First-principles data

With MGGAC, we obtain for Ni$_5$Pr [P6/mmm, hexagonal] ((0001) in-plane biaxial strain of +0.8%) (remark: doubtful: the cells may differ in a second way, such as a distortion that only some of them made, so their differences needn't come from the stated change) an electronic DOS in a window of about ±0.2 eV centered on the Fermi energy of 0.686 states/eV per atom. Calculations on IrO$_4$Ru [Pmn2$_1$, orthorhombic] with DFT (LDA) yield a Debye temperature (elastic) of 496.5 K. With DFT (r2SCAN), we obtain for Ag$_5$BiO$_5$ [C2/m, monoclinic] ((001) in-plane biaxial strain of -0.8%) an atomic volume of 14.5 Å³ per atom. With rVV10, we obtain for TaMnPd6 [P4/mmm] a magnetization M of 0.56 μB/atom. Calculations on Al$_2$Cu$_2$Hf$_2$IrPt [P-4m2, tetragonal] with DFT (LDA) yield an electronic DOS in a window of about ±0.2 eV centered on the Fermi energy of 0.504 states/eV per atom. Calculations on Ba$_2$O$_8$SrTa$_2$ [R-3m, rhombohedral] with DFT (r2SCAN) yield a heat of formation of -3.24 eV/atom. With DFT (r2SCAN), we obtain for zinc-blende AlN (at a pressure of 3 GPa) an electron effective mass of 0.37 m_e. Calculations on C$_2$F$_3$N [P2$_1$/c, monoclinic] (at a pressure of 1.5 GPa) with evGW0@PBEsol yield a theoretical direct band gap of 12.14 eV.